DFT results

A surface O atom (bonded to Si, and to Al of the adsorbate; 0.3 Å below the adsorbate-free surface's top heavy atom) beside the adsorbed product of the step O-AlMe(OiPr)* + O3 → O-Al(OiPr)(OOOMe)* (earlier: AlMe2(OiPr) monomer binds at O-H and loses Me as CH4) on (101) surface of α-cristobalite SiO2 with a single-silanol density of 4.9 nm⁻² (at a coverage of 0.61/nm²) was studied in r2SCAN+rVV10 (remark: the product may have lower forms), where its bond length O-Si equals 1.60 Å and its bond length O-Al (to the adsorbate) equals 1.71 Å.